DFT results

Compound  Space group  System  Theory  Remark  Result
zincblende Ge0.5Si0.5  -  Si-site Ta, best-case growth conditions for incorporation, μ_Ta = -1.38 eV and μ_Si = 0 eV with the elemental standard states as zero  r²SCAN with HSE06 band edges  the defect may not keep this charge in a larger cell; not checked against measurements  formation energy (charge -2, Fermi level at VBM) 7.09 eV; formation energy (charge -3, Fermi level at VBM) 8.80 eV
MgAl2O4 spinel  Fd-3m  Fe on Mg's site, in the growth that favours it most, with chemical potentials relative to the elements of 0 eV for Fe and -3.35 eV for Mg  r²SCAN with HSE06 band edges  not checked against measurements  formation energy (charge +2, Fermi level at VBM) -3.92 eV; formation energy (charge +1, Fermi level at VBM) -3.52 eV; formation energy (charge 0, Fermi level at VBM) 0.27 eV; formation energy (charge -1, Fermi level at VBM) 6.99 eV; formation energy with the Fermi level at midgap 0.08 eV
zinc-blende AlAs  F-43m  B on As's site, in the growth that favours it most, with chemical potentials relative to the elements of -0.09 eV for B and -1.25 eV for As  r²SCAN with HSE06 band edges  not checked against measurements  formation energy (charge 0, Fermi level at VBM) 3.19 eV; formation energy (charge -2, Fermi level at VBM) 4.33 eV; formation energy with the Fermi level at midgap 2.24 eV
GaAl7N8  Cm  interstitial Co, an ordered alloy, in the growth that favours it most, with chemical potentials relative to the elements of -0.12 eV for Co  r²SCAN with HSE06 band edges  a lower state may be missing; not checked against measurements  formation energy (charge +2, Fermi level at VBM) 1.07 eV; formation energy (charge +1, Fermi level at VBM) 2.39 eV; formation energy (charge 0, Fermi level at VBM) 6.19 eV; formation energy (charge -1, Fermi level at VBM) 10.48 eV; formation energy (charge -2, Fermi level at VBM) 16.02 eV; formation energy (charge -3, Fermi level at VBM) 21.70 eV
rutile SnO2  -  O-site Cl, best-case growth conditions for incorporation, μ_Cl = -1.71 eV and μ_O = -2.81 eV with the elemental standard states as zero  r²SCAN with HSE06 band edges + a hydrogenic model with r²SCAN's band mass  not converged with the cell's size; not checked against measurements  formation energy (charge 0, Fermi level at VBM) 2.66 eV
wurtzite CdSe  P6_3mc  Mg in an interstitial position, best-case growth conditions for incorporation, μ_Mg = -1.49 eV with the elemental standard state as zero  r²SCAN+rVV10 with HSE06 band edges + a hydrogenic model with r²SCAN's band mass  a lower state may be missing; not checked against measurements  formation energy (charge +1, Fermi level at VBM) 0.42 eV; formation energy (charge 0, Fermi level at VBM) 1.99 eV
2H-MoTe2  P63/mmc  Ta on Mo's site, in the growth that favours it most, with chemical potentials relative to the elements of -0.56 eV for Ta and -0.2 eV for Mo  r²SCAN+rVV10 with HSE06 band edges + a hydrogenic model with r²SCAN's band mass  not checked against measurements  formation energy (charge 0, Fermi level at VBM) 0.42 eV
B-Nb2O5  C2/c  As in an interstitial position, μ_i = μ_i(pure element) for every species  DFT-HSE06  a lower state may be missing; not checked against measurements  formation energy (charge +3, Fermi level at VBM) -6.61 eV; formation energy (charge +2, Fermi level at VBM) -2.99 eV; formation energy (charge -1, Fermi level at VBM) 7.87 eV
α-Al2O3  -  Al-site Pt, μ_i = μ_i(pure element) for every species  DFT-HSE06  a hybrid suits this metal reservoir poorly; not checked against measurements  formation energy (charge -2, Fermi level at VBM) 19.87 eV; formation energy (charge -3, Fermi level at VBM) 26.00 eV
2H-WSe2  P63/mmc  Pt on W's site, in the growth that favours it most, with chemical potentials relative to the elements of -1.33 eV for Pt and -1.83 eV for W  r²SCAN+rVV10 with HSE06 band edges  not converged with the cell's size; not checked against measurements  formation energy (charge +1, Fermi level at VBM) 2.83 eV
2H-MoS2  P6_3/mmc  Mo-site Zr, best-case growth conditions for incorporation, μ_Zr = -2.75 eV and μ_Mo = -0.32 eV with the elemental standard states as zero  r²SCAN+rVV10 with HSE06 band edges  the defect may not keep this charge in a larger cell; not checked against measurements  formation energy (charge +1, Fermi level at VBM) 2.33 eV
β-Si3N4  -  Cr in an interstitial position, best-case growth conditions for incorporation, μ_Cr = 0 eV with the elemental standard state as zero  r²SCAN with HSE06 band edges  a lower state may be missing; not checked against measurements  formation energy (charge +2, Fermi level at VBM) -1.50 eV; formation energy (charge +1, Fermi level at VBM) 0.27 eV; formation energy (charge 0, Fermi level at VBM) 5.39 eV; formation energy (charge -1, Fermi level at VBM) 10.50 eV; formation energy (charge -2, Fermi level at VBM) 16.02 eV; formation energy (charge -3, Fermi level at VBM) 20.87 eV
zinc-blende InAs  F-43m  Co on In's site, in the growth that favours it most, with chemical potentials relative to the elements of 0 eV for Co and -0.25 eV for In  r²SCAN+rVV10 with HSE06 band edges  not checked against measurements  formation energy (charge 0, Fermi level at VBM) 1.60 eV; formation energy (charge -1, Fermi level at VBM) 1.73 eV; formation energy (charge -2, Fermi level at VBM) 3.03 eV; formation energy with the Fermi level at midgap 1.52 eV
tetragonal ZrO2  -  Zr-site Ir, best-case growth conditions for incorporation, μ_Ir = -0.66 eV and μ_Zr = -8.96 eV with the elemental standard states as zero  r²SCAN with HSE06 band edges  an unsure finite-size correction; not checked against measurements  formation energy (charge +7, Fermi level at VBM) -7.88 eV
zincblende BP  -  P-site As, best-case growth conditions for incorporation, μ_As = 0 eV and μ_P = -0.7 eV with the elemental standard states as zero  r²SCAN with HSE06 band edges  not checked against measurements  formation energy (charge 0, Fermi level at VBM) 0.17 eV; formation energy with the Fermi level at midgap 0.17 eV
wurtzite AlN  -  Ni in an interstitial position, best-case growth conditions for incorporation, μ_Ni = 0 eV with the elemental standard state as zero  r²SCAN with HSE06 band edges  a lower state may be missing; an unsure finite-size correction; not checked against measurements  formation energy (charge +3, Fermi level at VBM) 0.95 eV; formation energy (charge +2, Fermi level at VBM) 0.65 eV
rhombohedral Bi2Te3  R-3m  As on Bi's site, in the growth that favours it most, with chemical potentials relative to the elements of 0 eV for As and -0.66 eV for Bi  r²SCAN+rVV10 with HSE06 band edges  not checked against measurements  formation energy (charge 0, Fermi level at VBM) 0.19 eV; formation energy (charge -2, Fermi level at VBM) 2.49 eV; formation energy with the Fermi level at midgap 0.19 eV
hexagonal La2O3  -  O-site B, site 1a (6 La, 6 O neighbours, ⟨d⟩ = 2.94 Å), growth regime that favours it most, Δμ(B) = -0.77 eV, Δμ(O) = -6.12 eV  r²SCAN with HSE06 band edges  not checked against measurements  formation energy (charge -2, Fermi level at VBM) 11.07 eV; formation energy (charge -3, Fermi level at VBM) 15.80 eV
ordered Sc0.125Al0.875N  Cm  Al-site W, ordered alloy, Wyckoff position 2a, coordinated by 4 N at an average distance of 1.91 Å, chemical potentials referenced to the elemental phases  DFT-HSE06  a hybrid suits this metal reservoir poorly; not checked against measurements  formation energy (charge -1, Fermi level at VBM) 10.11 eV; formation energy (charge -2, Fermi level at VBM) 14.97 eV
AlSb  F-43m  Al-site C, best-case growth conditions for incorporation, μ_C = 0 eV and μ_Al = -0.48 eV with the elemental standard states as zero  r²SCAN+rVV10 with HSE06 band edges  not checked against measurements  formation energy (charge +1, Fermi level at VBM) 3.63 eV; formation energy (charge 0, Fermi level at VBM) 4.32 eV; formation energy (charge -1, Fermi level at VBM) 5.43 eV; formation energy (charge -2, Fermi level at VBM) 7.49 eV; formation energy (charge -3, Fermi level at VBM) 9.46 eV; formation energy with the Fermi level at midgap 4.32 eV
2H-WS2  -  S-site As, best-case growth conditions for incorporation, μ_As = 0 eV and μ_S = -1.23 eV with the elemental standard states as zero  r²SCAN+rVV10 with HSE06 band edges  not checked against measurements  formation energy (charge -1, Fermi level at VBM) 1.03 eV; formation energy with the Fermi level at midgap 0.24 eV
cubic Y2O3  Ia-3  Mn on Y's site, on the 8a site with 6 O neighbours at a mean 2.28 Å, in the growth that favours it most, with chemical potentials relative to the elements of -0.56 eV for Mn and -4.59 eV for Y  r²SCAN with HSE06 band edges  a lower state may be missing; an unsure finite-size correction; not checked against measurements  formation energy (charge +4, Fermi level at VBM) -0.66 eV
ferroelectric LiTaO3  R3c  In on Li's site, in the growth that favours it most, with chemical potentials relative to the elements of 0 eV for In and -2.22 eV for Li  r²SCAN with HSE06 band edges  not checked against measurements  formation energy (charge +2, Fermi level at VBM) -6.68 eV; formation energy (charge 0, Fermi level at VBM) 3.38 eV; formation energy with the Fermi level at midgap -1.25 eV
4H-SiC  -  Si-site Zn, site 2b, first shell 4 × C at 1.89 Å on average, in the dopant's best-case growth limit, with Zn at 0 eV and Si at -0.59 eV versus their elemental reference phases  r²SCAN with HSE06 band edges  not checked against measurements  formation energy (charge -1, Fermi level at VBM) 5.00 eV; formation energy (charge -2, Fermi level at VBM) 6.47 eV; formation energy with the Fermi level at midgap 3.33 eV